Simulation summary

Calculations on a cobalt substitutional in Si (charge -1, spin 1, about Cs symmetry, nucleus: Si with 4 Si at 2.35 to 2.36 Å, 5.93 Å from the atom with the most spin, mean of 4 alike) with PBEsol on HSE06 geometries (remark: the isotropic part lacks core polarization) yield an isotropic ²⁹Si hyperfine coupling a of -12.1 MHz and an axial ²⁹Si hyperfine coupling b (A∥ = a + 2b) of -1.31 MHz. With HSE06, we obtain for a silicon–vacancy defect pair (Si<sub>N</sub>–V<sub>N</sub>) in beta-Si<sub>3</sub>N<sub>4</sub> (P6<sub>3</sub>/m) (charge +1, spin 1/2, on the N site with 3 Si at a mean 1.73 Å and the N site with 3 Si at a mean 1.74 Å, about C1 symmetry, nucleus: Si with 4 N at 1.72 to 1.74 Å, 5.93 Å from the atom with the most spin) (remark: the isotropic part lacks core polarization) an isotropic ²⁹Si hyperfine coupling a of -22.1 MHz and an axial ²⁹Si hyperfine coupling b (A∥ = a + 2b) of -1.91 MHz.